First-principles data

reaction Ir(MeCp)(cod)* + O* → Ir(MeCp)* + cyclo[CH(O)CH2CH2CHCHCH2CH2CH]* on Ir(100), cod: 1,5-cyclooctadiene
functional: harmonic transition-state theory on RPBE//rev-vdW-DF2
remark: the path may rise further; only an estimate, as no saddle converged; further bonds break past the saddle
200 °C forward rate constant per site at unit coverages, log10(k/s⁻¹): -6.5
300 °C forward rate constant per site at unit coverages, log10(k/s⁻¹): -2.8
400 °C forward rate constant per site at unit coverages, log10(k/s⁻¹): -0.3
lg(k_rev/s⁻¹) at 300 °C, site-normalised, unit coverages: -20.1

the reaction Hf(NH)I3* → HfI3* + NH* on Hf/N-terminated HfN(100)
functional: harmonic transition-state theory on rev-vdW-DF2
remark: this method missed its lab check on barriers; no saddle was found on the path
decadic logarithm of the forward rate coefficient in s⁻¹ at 200 °C: -13.3
decadic logarithm of the forward rate coefficient in s⁻¹ at 300 °C: -8.5
decadic logarithm of the forward rate coefficient in s⁻¹ at 400 °C: -5.1
lg(k_rev/s⁻¹) at 300 °C, site-normalised, unit coverages: 10.5

the reaction Ru(C2H5)Cp(CO)2* → Ru(C2H5)(CO)2* + (Cp)* on Ru(0001) precovered with 10.1 O per nm², 1.59 nm² cell
functional: harmonic transition-state theory on rev-vdW-DF2
remark: this method missed its lab check on clean surfaces' barriers; a lower path may have been missed; DFT didn't follow the whole path; may be too fast, as any rise to the separated fragments isn't counted
decadic logarithm of the forward rate coefficient in s⁻¹ at 200 °C: -3.2
decadic logarithm of the forward rate coefficient in s⁻¹ at 300 °C: 0.0
decadic logarithm of the forward rate coefficient in s⁻¹ at 400 °C: 2.3
log₁₀ of the reaction probability per gas-surface collision at 300 °C, without blocking by the layer: -9.7

the reaction Al(CH3CH(CH2)CH3)3* → Al(CH3CH(CH2)CH3)2* + CH3CH(CH2)CH3* on Al-terminated RuAl(100) precovered with 1.9 (EtCp) per nm², 1.61 nm² cell
functional: harmonic transition-state theory on r2SCAN+rVV10//rev-vdW-DF2
remark: the same calculation in rev-vdW-DF2 missed its lab check on clean surfaces' barriers; the layer rearranges into a lower form than its reference; counts from the reactant's rearranged layer; the top may be too high, as its layer is in a higher form than the reactant's; the search may have missed a lower arrangement of the layer; may be too fast, as any rise to the separated fragments isn't counted
decadic logarithm of the forward rate coefficient in s⁻¹ at 200 °C: -0.6
decadic logarithm of the forward rate coefficient in s⁻¹ at 300 °C: 1.4
decadic logarithm of the forward rate coefficient in s⁻¹ at 400 °C: 2.9

Ni(CH₂CHCH₂)₂* → Ni(CH₂CHCH₂)* + CH₂CHCH₂* on the (110) face of NiAl, Al/Ni-terminated, with 2.1 CH₂CHCH₂ nm⁻² preadsorbed, 0.94 nm² cell
functional: harmonic transition-state theory on r2SCAN+rVV10//rev-vdW-DF2
remark: the same calculation in rev-vdW-DF2 missed its lab check on clean surfaces' barriers; may be too fast, as any rise to the separated fragments isn't counted
decadic logarithm of the forward rate coefficient in s⁻¹ at 200 °C: 10.4
decadic logarithm of the forward rate coefficient in s⁻¹ at 300 °C: 11.0
decadic logarithm of the forward rate coefficient in s⁻¹ at 400 °C: 11.4
log₁₀ of the reaction probability per gas-surface collision at 300 °C, without blocking by the layer: -0.1

the reaction HCN* → CN* + H* on Rh(100)
functional: harmonic transition-state theory on rev-vdW-DF2
remark: this method missed its lab check on barriers
decadic logarithm of the forward rate coefficient in s⁻¹ at 200 °C: 7.7
decadic logarithm of the forward rate coefficient in s⁻¹ at 300 °C: 8.7
decadic logarithm of the forward rate coefficient in s⁻¹ at 400 °C: 9.4
lg(k_rev/s⁻¹) at 300 °C, site-normalised, unit coverages: 6.4
log₁₀ of the surface reaction probability per collision from the gas phase at 300 °C: 0.0

Al(CH₃)F* → AlF* + CH₃* on D0₂₃ ZrAl₃(110) (Al-terminated)
functional: harmonic transition-state theory on optB88-vdW//rev-vdW-DF2
remark: the same calculation in rev-vdW-DF2 missed its lab check on barriers
decadic logarithm of the forward rate coefficient in s⁻¹ at 200 °C: 6.8
decadic logarithm of the forward rate coefficient in s⁻¹ at 300 °C: 7.8
decadic logarithm of the forward rate coefficient in s⁻¹ at 400 °C: 8.5
lg(k_rev/s⁻¹) at 300 °C, site-normalised, unit coverages: 12.5

SiH₄* → SiH₃* + H* on the Ni-terminated (100) surface of δ-Ni₂Si (b < a < c setting) with 2.9 PF₃/nm² preadsorbed, 1.05 nm² cell
functional: harmonic transition-state theory on rev-vdW-DF2
remark: this method missed its lab check on clean surfaces' barriers
decadic logarithm of the forward rate coefficient in s⁻¹ at 200 °C: 13.0
decadic logarithm of the forward rate coefficient in s⁻¹ at 300 °C: 13.1
decadic logarithm of the forward rate coefficient in s⁻¹ at 400 °C: 13.1
log₁₀ of the reaction probability per gas-surface collision at 300 °C, without blocking by the layer: 0.0